DFT results

compound; symmetry; method; net magnetic moment μ [μB/atom]
YAu2Si; No. 63; r2SCAN meta-GGA; 0.00